[MACE-MPA-0 (machine-learned potential)] Ba-Cu-Ga compound BaCuGa2 (Cmcm): volume per atom = 23.4 A^3/atom
[PBEsol] Cr-Rh compound CrRh4 (I4/m): lowest Γ-point phonon frequency excluding acoustic modes (imaginary reported as negative) = 164.6 cm-1